First-principles data

amorphous SiO₂ with a surface OH density of 4.1 nm⁻², band of the antisymmetric C-H stretch of CH3 bonded to N (the higher in wavenumber of 2 such; one mode per cell) at the reacting site before the step O-H* + O-SiMe2(NMe2)* → (O)2SiMe2* + HNMe2 (earlier: SiMe2(NMe2)2 binds at O-H and loses NMe2 as HNMe2), 1.5 nm² surface cell | r²SCAN+rVV10 (remark: one small patch, and a learned potential made the glass) | mean length of the stretching bonds: 1.090 Å | Cartesian force constant between the bond's two atoms (along the bond): 30.5 eV/Å²
Si(001)-(2×1):H surface (termination intact outside the sites involved), band of the Sb-H stretch of SbH2 bonded to Ge (2 modes per cell) at the reacting site after the step SbH3(g) → SbH2* + H* (at the two atoms of one dimer (bare Ge and bare Ge)), 2.4 nm² surface cell | r²SCAN+rVV10 (remark: the product may have lower forms) | mean length of the stretching bonds: 1.721 Å | Cartesian force constant between the bond's two atoms (along the bond): 13.5 eV/Å²